## Si(100)-2×1 fully covered by H–Si–Si–NH2 dimers with the same orientation along the row, A = 1.18 nm² per cell
HSE06-D3(BJ)//r²SCAN+rVV10 results
conduction-band edge of the slab with respect to the vacuum level: -2.86 eV